Formula, Symmetry, Case, Functional, Remark, ¹⁷O quadrupole coupling constant [MHz], N↑ − N↓ in the atom's Voronoi cell [electrons]
HfO₂, Pca2₁, "Si(Hf) center, charge -1, spin 1/2, about C1 symmetry, nucleus: O with 3 Hf at 2.06 to 2.12 Å, 2.79 Å from the atom with the most spin", r2SCAN on HSE06 geometries, the electron may be partly the host's own, 1.51, 0.039
α-quartz SiO₂, P3₂21, "P(O) center, charge 0, spin 1/2, about C1 symmetry, nucleus: O with 2 Si at 1.61 Å, 3.13 Å from the atom with the most spin", r2SCAN on HSE06 geometries, -, -4.87, 0.025